DFT (r2SCAN) run on low-density non-crystalline InGaZnO4 (mass density 5.53 g/cm³), Ga atom (bonded to 4 O at 1.83 to 1.86 Å) (the higher in coupling of 2 such), quenched, defect-free, sample ID 4 (remark: such values missed their lab check; a learned potential made the glass) finished: ⁷¹Ga NMR quadrupolar coupling parameter C_Q = 18.1 MHz, ηQ = 0.44